{"formula": "HfSnS₂Se₂", "sg": "P3m1", "case": "same cell size and shape as SnPtS₂Se₂", "xc": "r²SCAN+rVV10", "remark": "without LO-TO splitting", "highest-frequency Γ mode without LO–TO splitting [cm⁻¹]": 347}
{"formula": "Mg3CdTe4", "sg": "P-43m", "xc": "PET-MAD-S 1.6 (machine-learned potential)", "average volume per atom [Å3/atom]": 34.1}
{"formula": "AgYSr₂Se₄", "sg": "P2/m", "case": "at 4 GPa", "xc": "r2SCAN", "remark": "without LO-TO splitting", "highest-frequency Γ mode without LO–TO splitting [cm⁻¹]": 209}
{"formula": "Zr₄C₂TeSe", "sg": "P6̄m2", "xc": "HISS", "average volume per atom [Å3/atom]": 17.0}